DFT results

a wurtzite AlN(0001) thin-film capacitor with its top and bottom Pt(111) electrodes shorted together (8 cation planes thick, fcc Pt strained to fit the film, abrupt single-domain model, with 1 N added for each outermost cation at its top interface, polarized toward the top interface, at the interface that the polarization points toward) was studied in r²SCAN+rVV10 (remark: not checked against measurements; an electrode reconstructed), where its areal density of contacts between nitrogen in the film and platinum in the electrode equals 24.0 per nm², its shortest distance from a film nitrogen atom to an electrode platinum atom equals 1.97 Å and its avg. contact length, film N to electrode Pt equals 2.04 Å.